First-principles data

With r2SCAN, we obtain for a neutral palladium vacancy (4-fold site) in tetragonal CaPd₂Zn₂ (space group I4/mmm, no. 139) (30-atom supercell) a near-Fermi-level density of states (DOS, window half-width ≈ 0.4 eV) of 0.338 states/eV per atom.
With PBEsol0, we obtain for a neutral rubidium vacancy (7-fold site) in monoclinic FeI₄Rb₂ (space group P2₁, no. 4) (28-atom supercell) a total spin magnetic moment of the cell of 17 Bohr magnetons and a maximum atom-resolved spin moment of 3.866 Bohr magnetons.
With LDA, we obtain for selenium on the sulfur site in monoclinic InS₂Sc₄ (space group P2₁/m, no. 11) (1 out of 8) a near-Fermi-level density of states (DOS, window half-width ≈ 0.4 eV) of 0.680 states/eV per atom.
Calculations on cubic In(001) surface (space group P4₁32, no. 213) (4.0 Å thick layer) with HSE06 yield a near-Fermi-level density of states (DOS, window half-width ≈ 0.2 eV) of 0.283 states/eV per atom.